DFT results

According to r2SCAN+rVV10, NaTl3In2Br6 in C2/m has a ΔEf of -0.98 eV atom⁻¹.
At the DFT-r2SCAN level, LaAgAl in P-62m shows a ΔEf of -0.40 eV atom⁻¹.
At the DFT-r2SCAN level, Ta6CoRh5 in Immm shows a ΔEf of -0.41 eV atom⁻¹.
At the DFT-r2SCAN level, RhTiRuO6 in P-31c shows a ΔEf of -1.77 eV atom⁻¹.
According to DFT-r2SCAN, MgZr2Pd2 in P4_2/mnm has a ΔEf of -0.59 eV atom⁻¹.
At the DFT-r2SCAN level, Mg3HfZn4 in I4/mmm shows a ΔEf of -0.12 eV atom⁻¹.
At the DFT-r2SCAN level, CaLa2Ni2 in P4/mbm shows a ΔEf of -0.14 eV atom⁻¹.
At the r2SCAN+rVV10 level, RbAgSnTe3 in P2_1/m shows a ΔEf of -0.47 eV atom⁻¹.
According to DFT-r2SCAN, ordered Zr0.2Ti0.8Ru in P4/mmm has a ΔEf of -0.79 eV atom⁻¹.
At the DFT-r2SCAN level, Pd5AuGa6 in Cmmm shows a ΔEf of -0.47 eV atom⁻¹.
At the r2SCAN+rVV10 level, C4H8CuN2O4 in P21/c shows a ΔEf of -0.59 eV atom⁻¹.
According to DFT-r2SCAN, La4C5Cl2 in C2/m has a ΔEf of -1.04 eV atom⁻¹.
According to DFT-r2SCAN, Sr2Zn3Ge in Pmm2 has a ΔEf of -0.41 eV atom⁻¹.
At the r2SCAN+rVV10 level, EuSnBr4 in R-3m shows a ΔEf of -1.52 eV atom⁻¹.
At the DFT-r2SCAN level, Cs2RuF8 in C2/m shows a ΔEf of -2.26 eV atom⁻¹.
According to DFT-r2SCAN, Ca2HgSn in Fm-3m has a ΔEf of -0.73 eV atom⁻¹.
At the r2SCAN+rVV10 level, Ba3As2P in P-62m shows a ΔEf of -1.29 eV atom⁻¹.
According to DFT-r2SCAN, SrLa3Pd8 in R3m has a ΔEf of -0.77 eV atom⁻¹.
At the r2SCAN+rVV10 level, Ca7Bi3O2 in Cmmm shows a ΔEf of -1.70 eV atom⁻¹.
According to DFT-r2SCAN, Sc2Mn2Co15 in R-3m has a ΔEf of -0.11 eV atom⁻¹.
At the DFT-r2SCAN level, Ta2V4Si3C3 in C2/c shows a ΔEf of -0.58 eV atom⁻¹.
According to DFT-r2SCAN, Y2Ti2Fe15 in R-3m has a ΔEf of -0.05 eV atom⁻¹.
According to r2SCAN+rVV10, Cs4YI7 in C2/m has a ΔEf of -1.71 eV atom⁻¹.
According to r2SCAN+rVV10, AgPuTe2 in P-42_1m has a ΔEf of -0.90 eV atom⁻¹.
According to r2SCAN+U, MnFeF5 in C2/c has a ΔEf of -2.76 eV atom⁻¹.
According to DFT-r2SCAN, RbAg2TiF8 in P-1 has a ΔEf of -2.56 eV atom⁻¹.
According to DFT-r2SCAN, Eu2NiRhIn4 in Amm2 has a ΔEf of -0.56 eV atom⁻¹.
At the r2SCAN+rVV10 level, CuI2Cl in P2_1/m shows a ΔEf of -0.30 eV atom⁻¹.
According to r2SCAN+rVV10, Hf(BH4)4 in P-43m has a ΔEf of -0.20 eV atom⁻¹.
At the r2SCAN+rVV10 level, Na3La2PuS6 in C2/m shows a ΔEf of -2.06 eV atom⁻¹.
At the DFT-r2SCAN level, La3Pd12Ga in P4/mmm shows a ΔEf of -0.72 eV atom⁻¹.
According to r2SCAN+rVV10, C14H14Cl2HgN2O in P-1 has a ΔEf of -0.14 eV atom⁻¹.